Simulation summary

Compound, Space group, Functional, Remark, Result
Nd2Si3O9, P6_3/mcm, hybrid DFT (HSE06), without spin-orbit coupling, "complexity factor of the electrons in HSE06 1; electron mass in HSE06, in the lightest direction 0.56 mₑ; electron mass in HSE06, in the heaviest direction 0.69 mₑ; least vertical distance from the electrons' band to the next, near its edge, in HSE06 0.25 eV; assured complexity factor of the electrons in HSE06 1; assured density-of-states mass of the electrons in HSE06 0.62 mₑ"
Mg2ZnO3, I4/mmm, hybrid DFT (HSE06), -, "complexity factor of the electrons in HSE06 1; electron mass in HSE06, in the lightest direction 0.32 mₑ; electron mass in HSE06, in the heaviest direction 0.33 mₑ; assured complexity factor of the electrons in HSE06 1; assured density-of-states mass of the electrons in HSE06 0.32 mₑ; least vertical distance from the electrons' band to the next, near its edge, in HSE06, up to 5 eV 4.54 eV"
delafossite CuScO2, R-3m, hybrid DFT (HSE06), -, "complexity factor of the electrons in HSE06 4.1; electron mass in HSE06, in the lightest direction 0.66 mₑ; electron mass in HSE06, in the heaviest direction 0.82 mₑ; least vertical distance from the electrons' band to the next, near its edge, in HSE06 1.55 eV; assured complexity factor of the electrons in HSE06 4.1; assured density-of-states mass of the electrons in HSE06 1.80 mₑ"
ilmenite-type MgGeO3, -, hybrid DFT (HSE06), -, "complexity factor of the electrons in HSE06 1; electron mass in HSE06, in the lightest direction 0.34 mₑ; electron mass in HSE06, in the heaviest direction 0.39 mₑ; assured complexity factor of the electrons in HSE06 1; assured density-of-states mass of the electrons in HSE06 0.35 mₑ; least vertical distance from the electrons' band to the next, near its edge, in HSE06, up to 5 eV 3.15 eV"
Mg4CdO5, I4/m, hybrid DFT (HSE06), -, "complexity factor of the electrons in HSE06 1; electron mass in HSE06, in the lightest direction 0.32 mₑ; electron mass in HSE06, in the heaviest direction 0.34 mₑ; assured complexity factor of the electrons in HSE06 1; assured density-of-states mass of the electrons in HSE06 0.33 mₑ"
YAuO2, P6_3/mmc, hybrid DFT (HSE06), -, "complexity factor of the electrons in HSE06 3.8; electron mass in HSE06, in the lightest direction 0.34 mₑ; electron mass in HSE06, in the heaviest direction 0.91 mₑ; least vertical distance from the electrons' band to the next, near its edge, in HSE06 0.34 eV; assured complexity factor of the electrons in HSE06 3.8; assured density-of-states mass of the electrons in HSE06 1.05 mₑ"
SrSiO2(OH)2, Fdd2, hybrid DFT (HSE06), -, "complexity factor of the electrons in HSE06 1; electron mass in HSE06, in the lightest direction 0.43 mₑ; electron mass in HSE06, in the heaviest direction 0.47 mₑ; least vertical distance from the electrons' band to the next, near its edge, in HSE06 1.39 eV; assured complexity factor of the electrons in HSE06 1; assured density-of-states mass of the electrons in HSE06 0.44 mₑ"
BaSiO3, P2_12_12_1, hybrid DFT (HSE06), -, "complexity factor of the electrons in HSE06 1; electron mass in HSE06, in the lightest direction 0.39 mₑ; electron mass in HSE06, in the heaviest direction 0.48 mₑ; least vertical distance from the electrons' band to the next, near its edge, in HSE06 1.1 eV; assured complexity factor of the electrons in HSE06 1; assured density-of-states mass of the electrons in HSE06 0.43 mₑ"
Nd4O5Te, P-3m1, hybrid DFT (HSE06), without spin-orbit coupling, "complexity factor of the electrons in HSE06 2; electron mass in HSE06, in the lightest direction 0.56 mₑ; electron mass in HSE06, in the heaviest direction 0.95 mₑ; least vertical distance from the electrons' band to the next, near its edge, in HSE06 0.35 eV; assured complexity factor of the electrons in HSE06 2; assured density-of-states mass of the electrons in HSE06 1.03 mₑ"
Ga2GeO5, Pnnm, hybrid DFT (HSE06), -, "complexity factor of the electrons in HSE06 1; electron mass in HSE06, in the lightest direction 0.31 mₑ; electron mass in HSE06, in the heaviest direction 0.34 mₑ; least vertical distance from the electrons' band to the next, near its edge, in HSE06 2.75 eV; assured complexity factor of the electrons in HSE06 1; assured density-of-states mass of the electrons in HSE06 0.32 mₑ"
rock-salt BaO, Fm-3m, hybrid DFT (HSE06), -, "complexity factor of the electrons in HSE06 3.6; electron mass in HSE06, in the lightest direction 0.50 mₑ; electron mass in HSE06, in the heaviest direction 0.50 mₑ; assured complexity factor of the electrons in HSE06 3.6; assured density-of-states mass of the electrons in HSE06 1.16 mₑ; least vertical distance from the electrons' band to the next, near its edge, in HSE06, up to 5 eV 4.12 eV"
CrVO4-type InPO4, -, hybrid DFT (HSE06), -, "complexity factor of the electrons in HSE06 1; electron mass in HSE06, in the lightest direction 0.39 mₑ; electron mass in HSE06, in the heaviest direction 0.40 mₑ; assured complexity factor of the electrons in HSE06 1; assured density-of-states mass of the electrons in HSE06 0.39 mₑ; least vertical distance from the electrons' band to the next, near its edge, in HSE06, up to 5 eV 3.58 eV"
Ruddlesden–Popper SrNd2Al2O7, -, hybrid DFT (HSE06), without spin-orbit coupling, "complexity factor of the electrons in HSE06 1; electron mass in HSE06, in the lightest direction 0.53 mₑ; electron mass in HSE06, in the heaviest direction 0.78 mₑ; least vertical distance from the electrons' band to the next, near its edge, in HSE06 1.59 eV; assured complexity factor of the electrons in HSE06 1; assured density-of-states mass of the electrons in HSE06 0.58 mₑ"
SrC2, C2/m, hybrid DFT (HSE06), -, "complexity factor of the electrons in HSE06 2.5; electron mass in HSE06, in the lightest direction 0.41 mₑ; electron mass in HSE06, in the heaviest direction 0.64 mₑ; least vertical distance from the electrons' band to the next, near its edge, in HSE06 2.36 eV; assured complexity factor of the electrons in HSE06 2.5; assured density-of-states mass of the electrons in HSE06 0.97 mₑ"
thortveitite-type In2Si2O7, -, hybrid DFT (HSE06), -, "complexity factor of the electrons in HSE06 1; electron mass in HSE06, in the lightest direction 0.37 mₑ; electron mass in HSE06, in the heaviest direction 0.43 mₑ; assured complexity factor of the electrons in HSE06 1; assured density-of-states mass of the electrons in HSE06 0.38 mₑ; least vertical distance from the electrons' band to the next, near its edge, in HSE06, up to 5 eV 3.52 eV"
tetragonal Ba2MgSi2O7, -, hybrid DFT (HSE06), -, "complexity factor of the electrons in HSE06 1; electron mass in HSE06, in the lightest direction 0.46 mₑ; electron mass in HSE06, in the heaviest direction 0.55 mₑ; least vertical distance from the electrons' band to the next, near its edge, in HSE06 1.05 eV; assured complexity factor of the electrons in HSE06 1; assured density-of-states mass of the electrons in HSE06 0.48 mₑ"
Mg4ZnO5, Cmcm, hybrid DFT (HSE06), -, "complexity factor of the electrons in HSE06 1; electron mass in HSE06, in the lightest direction 0.34 mₑ; electron mass in HSE06, in the heaviest direction 0.37 mₑ; least vertical distance from the electrons' band to the next, near its edge, in HSE06 1.61 eV; assured complexity factor of the electrons in HSE06 1; assured density-of-states mass of the electrons in HSE06 0.34 mₑ"
ZnSO4, Pna2_1, hybrid DFT (HSE06), -, "complexity factor of the electrons in HSE06 1; electron mass in HSE06, in the lightest direction 0.46 mₑ; electron mass in HSE06, in the heaviest direction 0.51 mₑ; least vertical distance from the electrons' band to the next, near its edge, in HSE06 1.9 eV; assured complexity factor of the electrons in HSE06 1; assured density-of-states mass of the electrons in HSE06 0.48 mₑ"
Ga2Al5IrO12, P-1, hybrid DFT (HSE06), -, "complexity factor of the electrons in HSE06 1; electron mass in HSE06, in the lightest direction 0.37 mₑ; electron mass in HSE06, in the heaviest direction 0.41 mₑ; least vertical distance from the electrons' band to the next, near its edge, in HSE06 0.49 eV; assured complexity factor of the electrons in HSE06 1; assured density-of-states mass of the electrons in HSE06 0.38 mₑ"
SrCdO2, R-3m, hybrid DFT (HSE06), -, "complexity factor of the electrons in HSE06 1; electron mass in HSE06, in the lightest direction 0.29 mₑ; electron mass in HSE06, in the heaviest direction 0.31 mₑ; assured complexity factor of the electrons in HSE06 1; assured density-of-states mass of the electrons in HSE06 0.29 mₑ; least vertical distance from the electrons' band to the next, near its edge, in HSE06, up to 5 eV 4.26 eV"
Mg3ZnO4, I4/mmm, hybrid DFT (HSE06), -, "complexity factor of the electrons in HSE06 1; electron mass in HSE06, in the lightest direction 0.33 mₑ; electron mass in HSE06, in the heaviest direction 0.35 mₑ; assured complexity factor of the electrons in HSE06 1; assured density-of-states mass of the electrons in HSE06 0.33 mₑ; least vertical distance from the electrons' band to the next, near its edge, in HSE06, up to 5 eV 4.69 eV"
CaScAl3O7, P2_1/c, hybrid DFT (HSE06), -, "complexity factor of the electrons in HSE06 1; electron mass in HSE06, in the lightest direction 0.47 mₑ; electron mass in HSE06, in the heaviest direction 0.60 mₑ; least vertical distance from the electrons' band to the next, near its edge, in HSE06 1.02 eV; assured complexity factor of the electrons in HSE06 1; assured density-of-states mass of the electrons in HSE06 0.51 mₑ"
SrSi4O9, P321, hybrid DFT (HSE06), -, "complexity factor of the electrons in HSE06 1; electron mass in HSE06, in the lightest direction 0.48 mₑ; electron mass in HSE06, in the heaviest direction 0.56 mₑ; least vertical distance from the electrons' band to the next, near its edge, in HSE06 0.76 eV; assured complexity factor of the electrons in HSE06 1; assured density-of-states mass of the electrons in HSE06 0.52 mₑ"
Zn4B6O13, I-43m, hybrid DFT (HSE06), -, "complexity factor of the electrons in HSE06 1; electron mass in HSE06, in the lightest direction 0.68 mₑ; electron mass in HSE06, in the heaviest direction 0.68 mₑ; assured complexity factor of the electrons in HSE06 1; assured density-of-states mass of the electrons in HSE06 0.65 mₑ; least vertical distance from the electrons' band to the next, near its edge, in HSE06, up to 5 eV 3.81 eV"
CaSnO3, R-3, hybrid DFT (HSE06), -, "complexity factor of the electrons in HSE06 1; electron mass in HSE06, in the lightest direction 0.36 mₑ; electron mass in HSE06, in the heaviest direction 0.45 mₑ; assured complexity factor of the electrons in HSE06 1; assured density-of-states mass of the electrons in HSE06 0.38 mₑ; least vertical distance from the electrons' band to the next, near its edge, in HSE06, up to 5 eV 3.45 eV"
PbAs2O6, P63/mcm, hybrid DFT (HSE06), -, "complexity factor of the electrons in HSE06 1; electron mass in HSE06, in the lightest direction 0.37 mₑ; electron mass in HSE06, in the heaviest direction 0.40 mₑ; least vertical distance from the electrons' band to the next, near its edge, in HSE06 1.18 eV; assured complexity factor of the electrons in HSE06 1; assured density-of-states mass of the electrons in HSE06 0.37 mₑ"
orthorhombic MgSiN2, -, hybrid DFT (HSE06), -, "complexity factor of the electrons in HSE06 1; electron mass in HSE06, in the lightest direction 0.36 mₑ; electron mass in HSE06, in the heaviest direction 0.38 mₑ; least vertical distance from the electrons' band to the next, near its edge, in HSE06 1.07 eV; assured complexity factor of the electrons in HSE06 1; assured density-of-states mass of the electrons in HSE06 0.36 mₑ"
Ag2HgSiO4, Fmm2, hybrid DFT (HSE06), -, "complexity factor of the electrons in HSE06 1; electron mass in HSE06, in the lightest direction 0.29 mₑ; electron mass in HSE06, in the heaviest direction 0.39 mₑ; assured complexity factor of the electrons in HSE06 1; assured density-of-states mass of the electrons in HSE06 0.33 mₑ; least vertical distance from the electrons' band to the next, near its edge, in HSE06, up to 5 eV 4.92 eV"
Mg7Zn3O10, Cmmm, hybrid DFT (HSE06), -, "complexity factor of the electrons in HSE06 1; electron mass in HSE06, in the lightest direction 0.31 mₑ; electron mass in HSE06, in the heaviest direction 0.32 mₑ; least vertical distance from the electrons' band to the next, near its edge, in HSE06 2.1 eV; assured complexity factor of the electrons in HSE06 1; assured density-of-states mass of the electrons in HSE06 0.31 mₑ"
BeSi4O9, Ccc2, hybrid DFT (HSE06), -, "complexity factor of the electrons in HSE06 1; electron mass in HSE06, in the lightest direction 0.52 mₑ; electron mass in HSE06, in the heaviest direction 0.53 mₑ; least vertical distance from the electrons' band to the next, near its edge, in HSE06 1.04 eV; assured complexity factor of the electrons in HSE06 1; assured density-of-states mass of the electrons in HSE06 0.52 mₑ"
monoclinic GaAlO3, C2/m, hybrid DFT (HSE06), -, "complexity factor of the electrons in HSE06 1; electron mass in HSE06, in the lightest direction 0.33 mₑ; electron mass in HSE06, in the heaviest direction 0.37 mₑ; least vertical distance from the electrons' band to the next, near its edge, in HSE06 2.37 eV; assured complexity factor of the electrons in HSE06 1; assured density-of-states mass of the electrons in HSE06 0.35 mₑ"
BaMgO2, P3121, hybrid DFT (HSE06), -, "complexity factor of the electrons in HSE06 1; electron mass in HSE06, in the lightest direction 0.43 mₑ; electron mass in HSE06, in the heaviest direction 0.46 mₑ; least vertical distance from the electrons' band to the next, near its edge, in HSE06 0.99 eV; assured complexity factor of the electrons in HSE06 1; assured density-of-states mass of the electrons in HSE06 0.44 mₑ"